Simulation summary

amorphous InGaZnO4, O atom (bonded to 2 In and 2 Ga; 3.04 Å from the defect) at an O vacancy holding one H (charge +1; as H on metal; the missing O was bonded to 2 In, 1 Ga and 1 Zn; nearest metals Ga at 2.0 Å, In at 2.3 Å, Zn at 2.3 Å, In at 2.4 Å and Zn at 3.3 Å) | LAK on r2SCAN geometries (remark: such values missed their lab check; a learned potential made the glass) | C_Q(¹⁷O): -2.50 MHz